tetragonal ZrPd5Ga (P4/mmm, tetragonal); optB88-vdW; enthalpy of formation: -0.73 eV/atom
monoclinic Mn6Bi3SeS2 (C2/m, monoclinic); DFT-LDA (remark: doubtful: it includes the strain energy of another functional's geometry); E_mix (ref. Mn2BiS and Mn2BiSe, both R-3m): 5.138 meV/atom
CsNaCdO2 (C2/m); GGA-PBEsol; electron effective mass m*: 0.29 m₀
cubic TaRu2In (Fm-3m, cubic); PBEsol+DMFT; long-time d-shell moment in the paramagnet (maximum over sites): 0.000 Bohr magnetons; max. instantaneous d moment: 1.461 Bohr magnetons; quasiparticle mass enhancement 1/Z: 1.153
perovskite LaYO3, under 3 GPa pressure; HSE06 hybrid DFT; calculated VBM–CBM gap: 6.35 eV
trigonal CsGeO6I (P312, trigonal); AFQMC; cohesive energy: 3.675 eV/atom
orthorhombic PdPtS2 (Pmmm, orthorhombic); PET-OMat-S (machine-learned potential); enthalpy of formation: -0.42 eV/atom
TaN (P-62m), at 2 GPa; vdW-DF3-opt2; DOS near EF (about ±0.2 eV): 0.098 states/eV per atom